Calculated properties

Q: What does r2SCAN on HSE06 geometries give for substitutional Pt (Pt_C) in diamond (C) (charge -2, spin 1, about C3v symmetry, nucleus: C with 4 C at 1.54 to 1.56 Å, 2.98 Å from the atom with the most spin, mean of 3 alike) (remark: the ground state is unsure; in a test radical the isotropic part was over 25% off the all-electron value)?
A: The isotropic ¹³C hyperfine coupling constant is 6.36 MHz and the dipolar ¹³C hyperfine coupling constant T (A∥ = a_iso + 2T) is -0.48 MHz.

Task: estimate the hybrid DFT (HSE06) result for a complex of Si-site Ga and Si-site Ga (Ga_Si–Ga_Si) in 4H-SiC (4H polytype, charge -1, spin 1/2, on the hexagonal site of Si and the hexagonal site of Si, about Cs symmetry, nucleus: C with 3 Si at 1.85 to 1.87 Å and 1 Ga at 2.03 Å, 3.14 Å from the atom with the most spin, mean of 2 alike).
Answer: isotropic ¹³C hyperfine coupling constant 19.9 MHz, dipolar ¹³C hyperfine coupling constant T (A∥ = a_iso + 2T) 12.9 MHz, net spin within the atom's Voronoi cell 0.127 electrons, net s-electron spin within the atom's projector augmented-wave sphere 0.005 electrons and N_p↑ − N_p↓ in the atom's PAW sphere 0.072 electrons